Simulation summary

crystal, space group, system, theory, remark, result
W2Ga5, P4/mbm, "(201) surface, ending in half a plane of Ga over WGa", r²SCAN, -, E_vac − EF 4.4 eV
CaB12H12, "C2/c, No. 15", "Ca vacancy (V_Ca), chemical potentials set by the host's decomposition products", r2SCAN with HSE06 band edges, further charges may be stable, midgap formation energy 3.29 eV